First-principles data

(112) CuZnVO4 surface (I212121) by r2SCAN+U+rVV10 → surface formation energy 0.98 J/m2
CuSnCl3 (R3c), (10-14) surface by r2SCAN → surface formation energy 0.11 J/m2
TiGeO3 (R-3), (0001) surface by r2SCAN+rVV10 → surface formation energy 0.14 J/m2
(010) β-MoB surface (Cmcm) by r2SCAN → surface formation energy 2.80 J/m2
(10-11) Hg4Po3Te surface (P3121) by r2SCAN+rVV10 → surface formation energy 0.32 J/m2
Fe5Co4Sn (R-3m), (10-17) surface by r2SCAN → surface formation energy 2.26 J/m2
SnGe (P21/m), (20-1) surface by r2SCAN → surface formation energy 0.84 J/m2
Ti4MnIn2Ga (Pmmm), (100) surface by r2SCAN → surface formation energy 1.52 J/m2